DFT results

When an m-Hf0.5Zr0.5O2 (001) slab in vacuum (P21/c, 6 cation layers) (Hf and Zr in alternate planes, 2×1 cell, bare, doped with 1 N for O and 1 F for O per 53 Å² cell, dopants in the second cation layer at the face with the lower vacuum level before doping) is calculated with r2SCAN+rVV10 (remark: not checked against measurements), the mean number of cations bound to N is 4, the mean bond length of N is 2.130 Å, the mean Bader charge of N is -1.68 e, the mean number of cations bound to F is 3, the mean bond length of F is 2.240 Å and the mean Bader charge of F is -0.81 e.